First-principles data

| Formula | Symmetry | Theory | Result |
|---|---|---|---|
| Cs2PbCrBr6 | I4/mmm | r2SCAN+U+rVV10 | ⟨V_Bader⟩(Cs) 40.7 Å3; ⟨V_Bader⟩(Pb) 23.7 Å3; ⟨V_Bader⟩(Cr) 12.0 Å3; ⟨V_Bader⟩(Br) 38.7 Å3 |
| tetragonal B2 Co2 Ho1 | #139 | DFT (r2SCAN) | ⟨V_Bader⟩(Ho) 14.3 Å3; ⟨V_Bader⟩(Co) 11.1 Å3; ⟨V_Bader⟩(B) 10.5 Å3 |
| rhombohedral I4 In1 Rb1 | #161 | r2SCAN+rVV10 | ⟨V_Bader⟩(Rb) 30.4 Å3; ⟨V_Bader⟩(In) 21.2 Å3; ⟨V_Bader⟩(I) 53.8 Å3 |
| InSe | I4/mmm | DFT (r2SCAN) | ⟨V_Bader⟩(In) 20.9 Å3; ⟨V_Bader⟩(Se) 29.2 Å3 |
| tetragonal Ni2 Ru1 W1 | #123 | DFT (r2SCAN) | ⟨V_Bader⟩(W) 13.5 Å3; ⟨V_Bader⟩(Ni) 10.9 Å3; ⟨V_Bader⟩(Ru) 14.6 Å3 |
| orthorhombic H9 Na2 Re1 | #62 | DFT (r2SCAN) | ⟨V_Bader⟩(Na) 9.5 Å3; ⟨V_Bader⟩(Re) 13.3 Å3; ⟨V_Bader⟩(H) 8.6 Å3 |
| monoclinic Co7 Fe2 Ni1 | #12 | DFT (r2SCAN) | ⟨V_Bader⟩(Fe) 11.0 Å3; ⟨V_Bader⟩(Co) 11.0 Å3; ⟨V_Bader⟩(Ni) 10.8 Å3 |
| orthorhombic Ag1 F4 In1 | #65 | DFT (r2SCAN) | ⟨V_Bader⟩(Ag) 19.9 Å3; ⟨V_Bader⟩(In) 11.8 Å3; ⟨V_Bader⟩(F) 16.2 Å3 |
| monoclinic Al1 Ge1 Ta1 | #15 | DFT (r2SCAN) | ⟨V_Bader⟩(Ta) 18.0 Å3; ⟨V_Bader⟩(Al) 12.5 Å3; ⟨V_Bader⟩(Ge) 18.0 Å3 |
| triclinic Ag2 Se3 Te2 | #2 | r2SCAN+rVV10 | ⟨V_Bader⟩(Ag) 20.4 Å3; ⟨V_Bader⟩(Te) 29.9 Å3; ⟨V_Bader⟩(Se) 25.6 Å3 |
| tetragonal In1 La1 Rh2 | #123 | DFT (r2SCAN) | ⟨V_Bader⟩(La) 18.5 Å3; ⟨V_Bader⟩(Rh) 20.3 Å3; ⟨V_Bader⟩(In) 18.5 Å3 |
| tetragonal Mg1 Nb1 O6 Ru1 | #102 | DFT (r2SCAN) | ⟨V_Bader⟩(Mg) 4.6 Å3; ⟨V_Bader⟩(Ru) 9.7 Å3; ⟨V_Bader⟩(Nb) 9.0 Å3; ⟨V_Bader⟩(O) 12.7 Å3 |
| monoclinic Au1 Cu2 F6 | #15 | r2SCAN+U | ⟨V_Bader⟩(Cu) 10.9 Å3; ⟨V_Bader⟩(Au) 19.4 Å3; ⟨V_Bader⟩(F) 14.1 Å3 |
| Ba5Co5O13Cl | C2/m | r2SCAN+U | ⟨V_Bader⟩(Ba) 22.2 Å3; ⟨V_Bader⟩(Co) 7.8 Å3; ⟨V_Bader⟩(Cl) 27.2 Å3; ⟨V_Bader⟩(O) 12.7 Å3 |
| orthorhombic Bi2 Cu1 Hf1 S5 | #36 | r2SCAN+rVV10 | ⟨V_Bader⟩(Bi) 23.5 Å3; ⟨V_Bader⟩(Cu) 12.6 Å3; ⟨V_Bader⟩(Hf) 12.3 Å3; ⟨V_Bader⟩(S) 24.3 Å3 |
| triclinic C18H14AuCl2PS | #2 | r2SCAN+rVV10 | ⟨V_Bader⟩(Au) 20.9 Å3; ⟨V_Bader⟩(C) 11.5 Å3; ⟨V_Bader⟩(P) 7.0 Å3; ⟨V_Bader⟩(H) 6.4 Å3; ⟨V_Bader⟩(S) 28.2 Å3; ⟨V_Bader⟩(Cl) 32.8 Å3 |